1. CH3CH2CH2C adsorbate on the Al/Sc-terminated Al3Sc(111) facet: rev-vdW-DF2 net QTAIM charge on the adsorbate -1.81 e, adsorbate-induced work function change, one adsorbate per 1.16 nm² -0.19 eV, highest adsorbate normal-mode frequency (harmonic approximation) 3010 cm^-1
2. InEt3 adsorbed on bare β-Ga2O3(010), coverage 0.73 per nm², intact: r2SCAN+rVV10 (remark: partly dissociated, with a bond stretched by over 18%; the surface is metastable, as it has a lower form; at best metastable, as a reacted form is lower in r2SCAN+rVV10; a bond of the surface opens) shortest bond from adsorbate In to surface O 2.20 angstrom, shortest bond from adsorbate C to surface Ga 1.98 angstrom, largest-magnitude change in In-C bond length on adsorption (signed) 0.547 angstrom
3. a-SiO2 with a surface OH coverage of 4.1 per nm², SiCl4 adsorbed, slab cell with a surface area of 1.45 nm²: transition-state theory on r2SCAN+rVV10 (remark: not checked against measurements; one patch of a glass that a learned potential made; the reference surface relaxed to a lower form; the slab has a lower form) Arrhenius activation energy for molecular desorption (250 °C) 0.47 eV, log₁₀ of the Arrhenius prefactor for desorption of the intact molecule, in s⁻¹, at 250 °C 15.7, log10 k_des (k_des in s⁻¹) for desorption of the intact molecule at 150 °C 10.1, log10 k_des (k_des in s⁻¹) for desorption of the intact molecule at 250 °C 11.2, log10 k_des (k_des in s⁻¹) for desorption of the intact molecule at 350 °C 11.9, log10 k_des (k_des in s⁻¹) for desorption of the intact molecule at 450 °C 12.4
4. orthorhombic TiSi2 (titanium disilicide) in Fddd, free-standing 0.21 nm thick (001) film, number of atomic layers = 1, temperature 300 K, transport direction [1-10], indexed with a as the smallest lattice constant and c as the largest: r²SCAN (remark: not checked against measurements; magnetic here, unlike the bulk, perhaps spuriously) width-normalized ballistic conductance 2.51 G₀/nm, ballistic Landauer conductance per cross-sectional area G/A 0.911 ×10¹⁵ S/m², ballistic conductance per unit area relative to bulk 1.46, conductivity relative to bulk at the same constant relaxation time 1.53, majority-spin ballistic conductance fraction G_maj/(G_maj + G_min) 23 %
5. the reaction CH3NC(CH3)(O)NCH3* + O* → CH3NC(CH3)(O)NCH2* + OH* on Co(0001): harmonic transition-state theory on RPBE//rev-vdW-DF2 log10 k_fwd (s⁻¹ per site, unit coverages) at 200 °C 0.0, log10 k_fwd (s⁻¹ per site, unit coverages) at 300 °C 2.3, log10 k_fwd (s⁻¹ per site, unit coverages) at 400 °C 3.9, log10 of the site-normalized backward rate constant in s⁻¹ at unit coverages, 300 °C 3.8
6. O at the coincidence interface of Cu(111) with Ru(0001), one solute atom per 0.72 nm², matched at 13:12 surface cells, rotated by 16.1°, Ru strained by -2.7% and -2.7%: PBEsol (remark: the same calculation in r2SCAN missed its lab check; an idealized interface, with no sites tried inside the Ru; the conductor would break within itself first) effect of solute on work of separation, per solute atom, Rice-Wang (positive = cohesion-enhancing, negative = embrittling), Cu-side fracture surface carrying the solute -1.10 eV
7. a-Al2O3 with a surface OH coverage of 7.2 per nm², reaction Hf(MeCp)2Me2 → Hf(MeCp)2Me* + Me* (Hf(MeCp)2Me2 = dimethylbis(methylcyclopentadienyl)hafnium), slab cell with a surface area of 2.22 nm²: optB88-vdW//r2SCAN+rVV10 (remark: r2SCAN+rVV10 missed its lab check on barriers; a lower path may exist; includes a surface proton's move; one patch of a glass that a learned potential made; the slab has a lower form) activation energy from the adsorbed state 1.07 eV
8. gaseous W(CO)4(SMe2), name: tetracarbonyl(dimethyl sulfide)tungsten: r2SCAN-D4//ωB97X-D3(BJ) (remark: not checked against measurements) first vertical ionization energy 7.56 eV, adiabatic ionisation potential (AIP) 7.33 eV, E(neutral) − E(anion) with both at the neutral equilibrium geometry 1.31 eV, adiabatic electron affinity 1.60 eV, anion VDE 1.80 eV
9. aqueous [In(C6H4O2)2(H2O)2]⁻, octahedral, singlet, ligand bound by 4 phenolic O; ligand, in any protonation state: catecholate: B3LYP-D4/C-PCM with no outer waters length of the O–H bond to the most positive H atom 0.972 angstrom, zero-point vibrational energy (ZPVE) 579.1 kJ/mol, CN(In) 6
10. monoclinic zirconium oxide, H–H defect pair (H_i–H_i), charge -1, spin 1/2, about C1 symmetry, nucleus: Zr with 7 O at 2.11 to 2.29 Å and 1 H at 2.40 Å, with the most spin: HSE06 (remark: not checked against measurements; this charge is never the stable one; the sign means little, as η is near 1) e²qQ/h (⁹¹Zr) 16.3 MHz, electric field gradient asymmetry parameter 0.99
11. amorphous In2O3, O atom (bonded to 4 In; 3.27 Å from the defect) at an O vacancy (charge +2; the missing O was bonded to 3 In; nearest metals In at 2.5 Å, In at 2.7 Å, In at 2.8 Å, In at 2.9 Å and In at 3.6 Å): LAK on r2SCAN geometries (remark: such values missed their lab check; a learned potential made the glass) C_Q(¹⁷O) -2.05 MHz
12. gas-phase electron-impact dissociative ionization Ta(OH) + e⁻ → OH⁺ + Ta + 2e⁻: r2SCAN-D4//ωB97X-D3(BJ) (remark: not checked against measurements; includes a large, rough spin-orbit shift; an atom's spin-orbit lowering may be too small) thermochemical reaction threshold ΔE(0 K) 17.75 eV
13. gaseous SiF2(OMe), name: difluoro(methoxo)silicon: binary-encounter-Bethe (BEB) theory on Hartree-Fock orbitals with an ωB97M-V threshold (remark: not checked against measurements) electron collisional ionisation rate coefficient in a Maxwellian plasma with kT_e = 2 eV 1.1e-16 m³/s, electron collisional ionisation rate coefficient in a Maxwellian plasma with kT_e = 3 eV 9e-16 m³/s, electron collisional ionisation rate coefficient in a Maxwellian plasma with kT_e = 5 eV 6.5e-15 m³/s, electron collisional ionisation rate coefficient in a Maxwellian plasma with kT_e = 10 eV 4.1e-14 m³/s
14. B4 zinc(II) oxide, N–N defect pair (N_O–N_O), most stable configuration of each charge state: DD-r2SCAN (remark: the pair may not be bound; its two charges lie on unlike sites or axes; not checked against measurements) (-1/-2) charge transition level above the VBM 2.80 eV, pressure derivative of the (-1/-2) level position above the valence-band maximum 8 meV/GPa, rate of change with pressure of EC − ET for the (-1/-2) level 7 meV/GPa
15. OH-terminated amorphous InGaZnO4 (6.9 OH nm⁻²), band of the bend of OH bonded to two Zn (the highest in wavenumber of 3 such; one mode per cell), A_cell = 1.2 nm²: PBEsol (remark: not checked against measurements; one small patch, and a learned potential made the glass) surface-normal component of the infrared intensity per cell 1.4 km/mol
16. Si(111), with one H on each top Si atom, band of the Si-H stretch of SiH bonded to three Si (the lower in wavenumber of 2 such; 2 modes per cell) at the reacting site after the step Si-H* + Hf(NEtMe)4 → Si-Hf(NEtMe)3* + HNEtMe, 1.2 nm² cell: r2SCAN+rVV10 (remark: the product may have lower forms) mean internuclear distance r of the bonds taking part in the stretch 1.500 angstrom, Cartesian IFC between the bonded atoms in the bond direction 15.4 eV/Å²
17. O vacancy near the interface of SiO2 on Si0.75Ge0.25(110) strained to Si, distance to interface 2 = 5.5 Å, in a-SiO2, Si coordination number 2: HSE06 (remark: one site in one model) total spin magnetic moment (q = 0) 0.00 μ_B, shortest Si-Si distance across the vacancy in charge state 0 2.55 angstrom
18. amorphous HfO2 with 6.7 OH per nm², reaction O-H* + MoCl5 → O-MoCl4* + HCl at a full inhibitor layer of aniline (bound by aniline + OH* → C6H6N* + H2O; 4.2 per nm²), less one molecule per cell,, 1.19 nm² cell: rev-vdW-DF2//r2SCAN+rVV10 (remark: not checked against measurements; one patch of a glass that a learned potential made; other bonds change too) reaction energy from the separated reactants to the separated products -1.03 eV
19. B2 ruthenium monoaluminide in Pm-3m, Re substituting for Al (Re_Al): RPBE (remark: not checked against measurements) relaxation volume 2.0 Å³, rate of change of formation energy with (001) in-plane biaxial tensile strain -26 meV/%, strain derivative of the defect formation energy under uniaxial tension along [100] -9 meV/%
20. AlN(0001), with NH2 on three in four of the top Al atoms and NH3 on the rest, surface N atom (bonded to 2 H and Al, and to Al of the adsorbate; accepting an H bond from N, donating 2 H bonds to N; 0.1 Å above the adsorbate-free surface's top heavy atom) beside intact adsorbed AlMe3, coverage 1.00 per nm²: r2SCAN ΔSCF on r2SCAN+rVV10 geometries (remark: its lab check passed, but had no case like this; the slab has an unscreened polarization field) core-hole screening contribution to the N 1s BE shift relative to the substrate signal 0.65 eV
21. sodium–antimony neutral-atom pair in isolation, energies in the center-of-mass system, collision at zero impact parameter, lowest state found: scalar-relativistic PBE0 (remark: not checked against measurements) r_min(E = 1 eV) 2.129 angstrom, r_min(E = 3 eV) 1.937 angstrom, r_min(E = 10 eV) 1.600 angstrom, r_min(E = 30 eV) 1.281 angstrom, r_min(E = 100 eV) 0.995 angstrom, r_min(E = 300 eV) 0.756 angstrom
22. gaseous TiCl4(NH3), name: amminetetrachlorotitanium: binary-encounter-Bethe (BEB) theory on Hartree-Fock orbitals with an ωB97M-V threshold (remark: not checked against measurements; Hartree-Fock's electronic state may differ from DFT's) total electron-impact ionization cross section at the peak 18.0 Å², electron kinetic energy at the ionisation cross-section peak (E_peak) 73 eV
23. zinc blende AlN with Mg on 4.17% of the cation sites and Ta on 2.08% of the cation sites, stress-free, one quasi-random Al45Mg2TaN48 cell: PBEsol (remark: not checked against measurements) total energy relative to the wurtzite structure 58.1 meV per formula unit
24. In-Zn-O in the amorphous phase (In:Zn at. ratio 1:1), Zn atom (bonded to 4 O; 2.52 Å from the defect) at interstitial H (charge -1; as a hydroxyl; nearest metals Zn at 2.5 Å, Zn at 2.5 Å, Zn at 2.6 Å, In at 2.6 Å and In at 2.6 Å): HSE06 on r2SCAN geometries (remark: such values missed their lab check; a learned potential made the glass; metals trap two of the electrons, and in HSE06 such forms are almost never as stable as charge +1) C_Q(⁶⁷Zn) 16.8 MHz